Computed values

We ran rev-vdW-DF2 on the band of the symmetric C-H stretch of CH3 bonded to C (mixed with the antisymmetric C-H stretch of CH2 bonded to C and N; one mode per cell) at the reacting site after the step (O)2Hf(NEtMe)2* + H2O → (O)2Hf(NEtMe)(OH)* + HNEtMe (earlier: Hf(NEtMe)4 binds at O-H and loses NEtMe as HNEtMe, then the grafted group loses NEtMe as HNEtMe to another O-H) on amorphous SiO2 slab bearing 4.1 OH per square nanometer of surface (in-plane cell area of 1.5 nm²) (remark: one small patch, and a learned potential made the glass; the product may have lower forms) and found that its mean internuclear distance r of the bonds taking part in the stretch is 1.102 Å.